Calculated properties

At the DFT-r2SCAN level, Zr3RhO [Cmcm] shows a density of 7.77 g/cm³, an energy above competing phases of -8 meV/atom, a cohesive energy of 6.62 eV/atom and a states at Fermi level of 0.46 per eV per atom.